First-principles data

With r²SCAN-L, we obtain for a neutral Nb vacancy (site 4 of 5) in Nb12Pd3In (Pmmm) (32-atom cell, from the pure elements) (remark: doubtful: it includes the strain energy of another functional's geometry) a formation energy of 2.15 eV.
Calculations on a neutral Ni-on-Co antisite (next to 5 Co, 2 Fe and 5 Ni) in Fe2Co5Ni5 (C2/m) (36-atom cell, from the pure elements) with PBEsol yield a formation energy of -0.11 eV.
Calculations on neutral antisite S on the Te sublattice (site 2 of 5) in ZnCd5STe5 (P3m1) (36-atom cell, from the pure elements) with HSE06 (remark: doubtful: it includes the strain energy of another functional's geometry) yield a formation energy of 0.01 eV.
Calculations on a neutral Al vacancy (site 1 of 6) in Ru3NiAl6 (Amm2) (30-atom cell, from the pure elements) with MACE-MPA-0 (machine-learned potential) yield a formation energy of 3.08 eV.
With PBEsol, we obtain for a neutral O interstitial in Cu3Zr5 (P4/mmm) (32-atom cell, Zr-rich) (remark: doubtful: a label or description may not fit the structure that was computed) a formation energy of -4.55 eV.
Calculations on a neutral H interstitial in LuLiTe2 (P-3m1) (36-atom cell, from the pure elements) with PBEsol yield a formation energy of 1.02 eV.
Calculations on a neutral S self-interstitial in Ga2SSe2 (I4_1md) (50-atom cell, from the pure elements) with PET-MAD-S 1.6+D3(BJ) (machine-learned potential) yield a formation energy of 0.23 eV.
Calculations on a neutral Sn self-interstitial in ordered Si0.5Sn0.5 (P2/m) (24-atom cell, Sn-rich) with HSE06 (remark: doubtful: it includes the strain energy of another functional's geometry) yield a formation energy of 3.38 eV.
Calculations on a neutral Ta-on-Si antisite in TaSiC2 (R3m) (28-atom cell, from the pure elements) with r2SCAN yield a formation energy of -0.42 eV.
Calculations on a neutral Rb vacancy in CdMgRb2F6 (Fm-3m) (30-atom cell, from the pure elements) with r2SCAN yield a formation energy of 7.19 eV.
Calculations on a neutral B interstitial in Hf5Sn3 (P63/mcm) (32-atom cell, Hf-rich) with HSE06 (remark: doubtful: it includes the strain energy of another functional's geometry) yield a formation energy of -2.17 eV.
With HSE06, we obtain for a neutral Mg vacancy (5-fold site) in RhMg4Ca (Pmma) (24-atom cell, from the pure elements) (remark: doubtful: it includes the strain energy of another functional's geometry) a formation energy of 1.42 eV.
With BEEF-vdW, we obtain for a neutral Sc vacancy in Sc2SbBi (R-3m) (28-atom cell, from the pure elements) (remark: doubtful: it includes the strain energy of another functional's geometry) a formation energy of 2.84 eV.
Calculations on a neutral Mg vacancy in AuPt5Mg2 (Pbam) (32-atom cell, from the pure elements) with PBEsol yield a formation energy of 3.42 eV.
Calculations on a neutral Co vacancy in Co2NiTe4 (I4_1/amd) (28-atom cell, from the pure elements) with TM (remark: doubtful: it includes the strain energy of another functional's geometry) yield a formation energy of 1.49 eV.
With PBEsol, we obtain for a neutral N vacancy (site 6 of 7) in Al8N7P (Cm) (32-atom cell, from the pure elements) a formation energy of 4.09 eV.